Simulation summary

crystal & space group & method & density of states within about 0.4 eV of the Fermi level [states/eV per atom] & highest zone-centre vibration of the computed cell [cm⁻¹] \\
\hline
PbGe5 & Cm, #8 & DFT (PBEsol) & 0.142 & 261.8 \\